Crystal  Case  Method  Remark  Bond length d(C-H) [Å]  Minimum C–C bond length [Å]  Longest C–C bond [Å]  Height above the topmost non-hydrogen atom of the adsorbate-free surface [Å]
amorphous SiO$_2$ with 4.1 Si-CH$_3$ groups/nm²  C atom (in a molecule with no bond to the surface; bonded to H and 2 C; one of 5 alike) of intact adsorbed PhSH, adsorbed at an areal density of 0.69/nm²  r2SCAN+rVV10  one small patch, and a learned potential made the glass  1.08  1.39  1.40  -1.4